{"compound": "In5Sb3", "space_group": "I4/mmm", "method": "PET-OMAD-S (machine-learned potential)", "remark": "doubtful: the cell and its end members may not have kept one structure", "energy of mixing from In and Sb in the I4/mmm structure [meV/atom]": -37.68}